First-principles data

At the transition-state theory on r2SCAN+rVV10 level, MoO2Cl2 adsorbed on a full inhibitor layer of aniline (bound by aniline → C6H6N* + ½ H2; 3.3 per nm²) on pristine Ru(10-10) (surface cell area 0.92 nm²) (remark: not checked against measurements; r2SCAN+rVV10's magnetism here may be an artefact; the inhibitors move aside, over an unknown barrier; with estimated vibrations) shows an Arrhenius activation energy of molecular desorption at 400 °C of 0.99 eV, a log10 A (s⁻¹), molecular desorption, 400 °C of 17.4, a log10(k_des/s⁻¹) for molecular desorption at 250 °C of 7.8, a log10(k_des/s⁻¹) for molecular desorption at 400 °C of 9.9 and a log10(k_des/s⁻¹) for molecular desorption at 550 °C of 11.3. According to optB88-vdW//r2SCAN+rVV10, the reaction O-H* + Ru(tmm)(CO)3 → O-Ru(CO)3(tmm·H)* (Ru(tmm)(CO)3 = tricarbonyl(trimethylenemethane)ruthenium) on hydroxylated m-HfO2(-111) (2.3 terminal OH/nm², 2.3 bridging OH/nm²) (surface cell area 1.31 nm²) (remark: r2SCAN+rVV10 missed its lab check on barriers; a lower path may exist; the reference surface relaxed to a lower form; the surface rearranged as it relaxed) has a saddle-point energy relative to the isolated reactants of 0.32 eV. According to optB88-vdW//r2SCAN+rVV10, the reaction Mo(PhEt)(PhEt·H)* + H2 → MoH(PhEt)* + PhEt·H2 on amorphous Al2O3 with 7.2 OH per nm², carrying the product of O-H* + Mo(PhEt)2 → O-Mo(PhEt)(PhEt·H)* (2.22 nm² cell) (remark: not checked against measurements; one patch of a glass that a learned potential made; the slab has a lower form) has a ΔEr for forming the adsorbed products from the non-interacting reactants of 0.65 eV, a ΔE, separated reactants → separated products of 2.02 eV and a ΔE_des (gaseous product) of 1.37 eV. According to r2SCAN+rVV10, the reaction Ru(dmpd)* + H2 → RuH(dmpd)* + H* (with that H on an atom that held the fragment) on β-Si3N4(0001) with 6.0 OH and 6.0 NH per nm², carrying the product of O-H* + Ru(dmpd)2 → O-Ru(dmpd)* + Hdmpd (1.50 nm² cell) (remark: the precursor's own reaction is doubtful; the slab has a lower form) has a bond distance of the new H-O bond in the final state of 0.99 Å and a bond distance of the new Ru-H bond in the final state of 1.66 Å. According to HSE06-D3(BJ)//r2SCAN+rVV10, the reaction [C4H9O3P]H* + MoO2Cl2 → [C4H9O3P]MoOCl2(OH)* at a full inhibitor layer of butylphosphonic acid (bound by BuPO3H2 → PC4H10O3* + H*; 2.8 per nm²) on model of the native oxide film on cobalt, wurtzite CoO(0001) with bridging OH at a surface density of 5.7 nm⁻² (surface cell area 1.40 nm²) (remark: not checked against measurements; a chelated product may be lower; its electronic state is in doubt) has a ΔEr for forming the adsorbed products from the non-interacting reactants of -0.51 eV. According to r2SCAN+rVV10, tricarbonyl(trimethylenemethane)ruthenium adsorbed on a full inhibitor layer of (dimethylamino)trimethylsilane (bound by SiMe3(NMe2) → SiC3H9* + C2H6N*; 0.7 per nm²) on amorphous SiO2 after drying, with exposed, strained Si and a free OH coverage of 1.4 per nm² (surface cell area 1.45 nm²) (remark: not checked against measurements; one patch of a glass that a learned potential made; the slab has a lower form) has a non-dissociative adsorption energy (negative if bound) of -0.75 eV. At the optB88-vdW//r2SCAN+rVV10 level, the reaction O-H* + MoCl5 → O-MoCl4* + HCl on wurtzite ZnO(0001) surface hydroxylated with 5.6 OH/nm² at bridging sites (surface cell area 1.08 nm²) (remark: r2SCAN+rVV10 missed its lab check on barriers; a higher saddle may lie on the way; the polar slab has an unscreened field; the saddle may be that of another motion) shows a saddle-point energy relative to the isolated reactants of -2.97 eV. At the optB88-vdW//r2SCAN+rVV10 level, the reaction Ru(EtCp)2 → C14H17Ru* + H* (by C-H scission, on the surface's metal atoms; Ru(EtCp)2 = bis(ethylcyclopentadienyl)ruthenium) at a full inhibitor layer of phenylphosphonic acid (bound by PhPO3H2 → PC6H6O3* + ½ H2; 4.5 per nm²) on TiN (100), bare (surface cell area 1.78 nm²) (remark: not checked against measurements; from a constrained structure, not a true saddle; its electronic state is in doubt) shows an energy barrier with respect to the adsorbed state of 3.79 eV. At the transition-state theory on optB88-vdW//r2SCAN+rVV10 level, the reaction Si-H* + MoCl5 → Si-MoCl4* + HCl on Si(110), with one H on each top Si atom (1.25 nm² cell, gas at 10 Pa) (remark: r2SCAN+rVV10 missed its lab check on sticking probabilities; a spin crossing wasn't calculated) shows an Ea(from adsorbed state, 250 °C) in the Arrhenius rate law of 1.29 eV, a log10 k_fwd (k_fwd in s⁻¹, adsorbed reactant) at 250 °C of 2.5, a log10 of the rate constant of the reverse reaction in s⁻¹ at 250 °C of 10.9 and a log10 of the reaction probability at 250 °C of -9.0. According to ωB97M-V//r2SCAN+rVV10, H2 adsorbed on amorphous TiO2 with 4.1 OH per nm², carrying the product of O-H* + MoO2(acac)2 → O-MoO2(acac)* + Hacac (1.46 nm² cell) (remark: not checked against measurements; one patch of a glass that a learned potential made; the precursor's own reaction is doubtful) has a non-dissociative adsorption energy (negative if bound) of -0.14 eV. According to r2SCAN+rVV10, the reaction O-H* + Ru(EtCp)2 → O-Ru(EtCp)* + EtCpH (Ru(EtCp)2 = bis(ethylcyclopentadienyl)ruthenium) at a full inhibitor layer of 3-hexyne (bound by hexyne + H* → C6H11*; 2.7 per nm²) on Mo native oxide, modeled as a-MoO3 with 4.1 OH/nm² (surface cell area 1.46 nm²) (remark: not checked against measurements; one patch of a glass that a learned potential made) has a ΔE, separated reactants → separated products of 1.76 eV. At the transition-state theory on rev-vdW-DF2//r2SCAN+rVV10 level, the reaction Ru(acac)2* + H2 → RuH(acac)* + Hacac on AlN(0001), with NH2 on three in four of the top Al atoms and NH3 on the rest, carrying the product of N-H* + Ru(acac)3 → N-Ru(acac)2* + Hacac (in-plane cell area 1.00 nm², pressure of the gas 10 Pa) (remark: not checked against measurements; a lower path may exist; the polar slab has an unscreened field; the precursor's own reaction is doubtful) shows an Ea(from adsorbed state, 250 °C) in the Arrhenius rate law of 0.98 eV, a log10 k_fwd (k_fwd in s⁻¹, adsorbed reactant) at 250 °C of 0.9 and a log10 of the reaction probability at 250 °C of -12.5. At the r2SCAN+rVV10 level, the reaction hexyne → C6H9* + H* (by C-H scission; hexyne = 3-hexyne) on non-crystalline RuO2 skin on Ru(0001) carrying 3.8 OH groups per nm² (native oxide of ruthenium, modelled) (surface cell area 1.57 nm²) (remark: not checked against measurements; one patch of a glass that a learned potential made) shows a ΔEr for forming the adsorbed products from the non-interacting reactants of -1.02 eV. According to optB88-vdW//r2SCAN+rVV10, the reaction Ru(tmm)(CO)3 → Ru(tmm)(CO)2* + CO (Ru(tmm)(CO)3 = tricarbonyl(trimethylenemethane)ruthenium) on Si0.5Ge0.5(100) with Si-OH and Ge-H on every dimer, zigzagging between the two sides of the row (surface cell area 1.22 nm²) (remark: not checked against measurements; one random arrangement of the alloy) has a ΔEr for forming the adsorbed products from the non-interacting reactants of 0.47 eV, a ΔE, separated reactants → separated products of 0.79 eV and a ΔE_des (gaseous product) of 0.32 eV. According to transition-state theory on optB88-vdW//r2SCAN+rVV10, the reaction Ru(dmbd)(CO)3 → C9H9O3Ru* + H* (by C-H scission; Ru(dmbd)(CO)3 = tricarbonyl(2,3-dimethylbutadiene)ruthenium) on bare NiSi(010) slab cut from the Pnma cell with b as its shortest edge (in-plane cell area 1.13 nm², pressure of the gas 10 Pa) (remark: r2SCAN+rVV10 missed its lab check on sticking probabilities; a lower path may exist; a lower, reacted state exists; the slab has a lower form) has a log10 of the rate constant of the reverse reaction in s⁻¹ at 250 °C of 3.0 and a log10 of the reaction probability at 250 °C of -1.5. According to transition-state theory on rev-vdW-DF2//r2SCAN+rVV10, the reaction HfCp(NMe2)3 → Hf(NMe2)3* + C5H5* (HfCp(NMe2)3 = (cyclopentadienyl)tris(dimethylamido)hafnium) on Mo(110), with half a layer of O in threefold hollows (2×1) (1.12 nm² cell, gas at 10 Pa) (remark: this method missed its lab check on sticking probabilities; a higher saddle may lie on the way; crowded by its periodic images; the saddle may be that of another motion; with estimated vibrations) has a log10 k_fwd (k_fwd in s⁻¹, adsorbed reactant) at 250 °C of 4.2. At the transition-state theory on r2SCAN+rVV10 level, MoO2Cl2 adsorbed on a full inhibitor layer of (dimethylamino)trimethylsilane (bound by SiMe3(NMe2) → SiC5H14N* + ½ H2; 1.9 per nm²) on bare cubic TaN(100), distorted (surface cell area 1.54 nm²) (remark: not checked against measurements; its electronic state is in doubt; the ideal slab's distortion is peculiar to this cell; with estimated vibrations) shows an Arrhenius activation energy of molecular desorption at 400 °C of 5.82 eV, a log10 A (s⁻¹), molecular desorption, 400 °C of 19.8, a log10(k_des/s⁻¹) for molecular desorption at 250 °C of -36.3, a log10(k_des/s⁻¹) for molecular desorption at 400 °C of -23.8 and a log10(k_des/s⁻¹) for molecular desorption at 550 °C of -15.9. At the transition-state theory on rev-vdW-DF2//r2SCAN+rVV10 level, the reaction C8H20NSi* → CH2* + C7H18NSi* at a full inhibitor layer of (tert-butyl)(dimethylamino)dimethylsilane (bound by SiMe2(tBu)(NMe2) → SiC8H20N* + ½ H2; 2.0 per nm²) on pristine W(110) (surface cell area 1.48 nm²) (remark: r2SCAN+rVV10 missed its lab check on layers' densities and losses; faster ways of decomposing weren't searched; the product can fall back, so it assumes a further step that takes 1 s; the products may lie far above their lowest places; with estimated vibrations) shows a common logarithm of the net per-site reaction rate in s⁻¹ at 150 °C, competition from other reactions ignored of 1.2, a common logarithm of the net per-site reaction rate in s⁻¹ at 250 °C, competition from other reactions ignored of 0.9, a common logarithm of the net per-site reaction rate in s⁻¹ at 350 °C, competition from other reactions ignored of 0.7 and a common logarithm of the net per-site reaction rate in s⁻¹ at 450 °C, competition from other reactions ignored of 0.5. At the transition-state theory on rev-vdW-DF2//r2SCAN+rVV10 level, the reaction [C6H4N3]* + Ru(tmm)(CO)3 → [C6H4N3]Ru(tmm)(CO)2* + CO (Ru(tmm)(CO)3 = tricarbonyl(trimethylenemethane)ruthenium) at a full inhibitor layer of benzotriazole (bound by benzotriazole → C6H4N3* + ½ H2; 4.7 per nm²) on pristine Cu(111) (in-plane cell area 1.48 nm², pressure of the gas 10 Pa) (remark: not checked against measurements; from a constrained structure, not a true saddle; with estimated vibrations) shows a log10 k_fwd (k_fwd in s⁻¹, adsorbed reactant) at 250 °C of -28.4. At the transition-state theory on r2SCAN+rVV10 level, HfCl4 adsorbed on a full inhibitor layer of butanethiol (bound by BuSH → C4H9S* + ½ H2; 7.0 per nm²), less one molecule per cell, on pristine Rh(111) (in-plane cell area 0.99 nm², pressure of the gas 10 Pa) (remark: not checked against measurements; r2SCAN+rVV10's magnetism here may be an artefact; the reference layer relaxed to a lower form; with estimated vibrations) shows a log10 of the equilibrium fractional coverage by the intact molecule at 250 °C, ignoring reactions of -9.8. According to rev-vdW-DF2//r2SCAN+rVV10, the reaction Co(C5H5)* + H2 → CoH* + CpH on Cu2O(100) with 5.6 bridging OH per nm² (a model of copper's native oxide), carrying the product of O-H* + CoCp2 → O-Co(C5H5)* + CpH (1.43 nm² cell) (remark: not checked against measurements; a spin crossing wasn't calculated; the precursor's own reaction is doubtful) has a saddle-point energy relative to the isolated reactants of 0.25 eV. According to optB88-vdW//r2SCAN+rVV10, the reaction O-H* + HfCp(NMe2)3 → O-Hf(NMe2)3* + CpH (HfCp(NMe2)3 = (cyclopentadienyl)tris(dimethylamido)hafnium) on 4H-SiC(0001), with one OH on each top Si atom (0.98 nm² cell) (remark: r2SCAN+rVV10 missed its lab check on barriers; on the hexagonally stacked one of this polytype's two terraces; the saddle may be that of another motion) has an energy barrier with respect to the adsorbed state of 1.83 eV and a saddle-point energy relative to the isolated reactants of 0.84 eV. At the transition-state theory on optB88-vdW//r2SCAN+rVV10 level, the reaction RuCpEt(CO)2 → C9H9O2Ru* + H* (by C-H scission; RuCpEt(CO)2 = dicarbonyl(cyclopentadienyl)(ethyl)ruthenium) on pristine Co(0001) (in-plane cell area 0.84 nm², pressure of the gas 10 Pa) (remark: r2SCAN+rVV10 missed its lab check on sticking probabilities; assumes that the H is carried off; with estimated vibrations) shows a common logarithm of the net per-site reaction rate in s⁻¹ at 150 °C, competition from other reactions ignored of 4.2, a common logarithm of the net per-site reaction rate in s⁻¹ at 250 °C, competition from other reactions ignored of 4.2, a common logarithm of the net per-site reaction rate in s⁻¹ at 350 °C, competition from other reactions ignored of 4.1 and a common logarithm of the net per-site reaction rate in s⁻¹ at 450 °C, competition from other reactions ignored of 4.1. According to optB88-vdW//r2SCAN+rVV10, the reaction [C4H9O3P]H* + HfCl4 → [C4H9O3P]HfCl3* + HCl at a full inhibitor layer of butylphosphonic acid (bound by BuPO3H2 → PC4H10O3* + ½ H2; 4.8 per nm²) on bare Pt(111) (1.67 nm² cell) (remark: not checked against measurements) has a ΔE, separated reactants → separated products of -0.12 eV. According to r2SCAN+rVV10, the reaction [C6H5N]H* + Ru(EtCp)2 → [C6H5N]Ru(EtCp)* + EtCpH (Ru(EtCp)2 = bis(ethylcyclopentadienyl)ruthenium) at a full inhibitor layer of aniline (bound by aniline + OH* → C6H6N* + H2O; 4.3 per nm²) on OH-terminated amorphous InGaZnO4 (6.9 OH nm⁻²) (surface cell area 1.16 nm²) (remark: not checked against measurements; from a constrained structure, not a true saddle; its electronic state is in doubt; one patch of a glass that a learned potential made; the slab has a lower form) has a saddle-point energy relative to the isolated reactants of 5.69 eV and an energy barrier with respect to the adsorbed state of 6.46 eV.